W4Ni3 (space group Cm) | WC (remark: doubtful: it includes the strain energy of another functional's geometry) | formation energy per atom: 0.20 eV/atom
AgBF5 (space group P4/n, #85) | HSE06 | calculated VBM–CBM gap: 0.00 eV
Hf4VC5 (space group I4/mmm, #139), neutral vacant vanadium site, vs. pure elements, 50 atoms/cell | HSE06 (remark: doubtful: it includes the strain energy of another functional's geometry) | energy of formation: 4.60 eV
Hf2Ru6C (space group Fm-3m, #225) | HSE06 | near-Fermi-level density of states (DOS, window half-width ≈ 0.4 eV): 0.579 states/eV per atom
Fe2Co2Pd4As3P (space group Fmm2) | AM05 | near-Fermi-level density of states (DOS, window half-width ≈ 0.4 eV): 0.830 states/eV per atom
Y4Au5In (space group P4/mmm, #123), neutral yttrium antisite on the gold site (next to 6 Au and 8 Y), vs. pure elements, 40 atoms/cell | r²SCAN | energy of formation: 2.86 eV
zinc molybdate (space group P2/c, #13), (001) surface plane, 9.7-Å-thick slab | r²SCAN | CBM depth below vacuum: 4.94 eV
CrB-type manganese monoboride, (100) surface plane, 5.8-Å-thick slab | r²SCAN | specific surface energy: 3.29 J/m^2
hafnium(IV) nitride (space group R-3m, #166), (11-20) surface plane, 8.5-Å-thick slab | HSE06 | CBM depth below vacuum: 2.05 eV
FrCrSe2 (space group R3m, #160) | PBEsol | calculated VBM–CBM gap: 0.81 eV
Ni3Ag3Sn2 (space group R-3m, #166), (11-20) surface plane, 8.7-Å-thick slab | r²SCAN | work function: 4.52 eV
Cd4Hg2SSe5 (space group R3, #146), neutral vacant mercury site (site 2 of 2), 24-atom simulation cell | DD-PBE0 | calculated highest occupied to lowest unoccupied eigenvalue gap: 0.000 eV
PoSbI (space group C2/m), Se substituting for I, 1 in 12 | r2SCAN+D3(BJ) | cell parameter a: 13.91 Å | b: 4.329 Å | c-axis lattice parameter: 9.392 Å | doped-site bond distance d_avg, averaged over the 2 nearest neighbours: 2.677 Å | ΔV/V (per-atom volumes): -1.107 %
VGaO2 (space group R-3m, #166) | PET-MAD-S 1.6 (machine-learned potential) | bulk modulus K: 180 GPa
K3HfTa2O9 (space group P-3m1, #164) | r2SCAN+SOC | near-Fermi-level density of states (DOS, window half-width ≈ 0.4 eV): 0.402 states/eV per atom
Rh4Cu (space group R-3m, #166), (10-11) surface plane, 6.9-Å-thick slab | r²SCAN | near-Fermi-level density of states (DOS, window half-width ≈ 0.2 eV): 1.488 states/eV per atom